{"formula": "Cu substituting for Al at the Σ9 (221)[11̄0] symmetric tilt grain boundary in CsCl-type RuAl", "case": "0.80 nm² per solute atom", "xc": "r2SCAN", "remark": "not checked against measurements", "min E_seg vs. substitutional solute in bulk RuAl (E_seg < 0: segregation favored) [eV]": -0.37}